Simulation summary

tetragonal Al2 Ga5 Sb7 (I-4m2)
functional: r2SCAN+D3(BJ)-ATM
formation energy: -0.21 eV per atom

hexagonal Au1 Sn1 U1 (P63/mmc)
functional: GGA-PBEsol
formation energy: -0.19 eV per atom

TiRh3 (Pm-3m), Lu substituting for Ti, 25% Lu
functional: LDA
density of states within about 0.4 eV of the Fermi level: 0.964 states/eV per atom

CuAu-type NbIr, substitutional palladium impurity at the niobium site, sublattice concentration 1/16
functional: r2SCAN+SOC
density of states within about 0.4 eV of the Fermi level: 0.756 states/eV per atom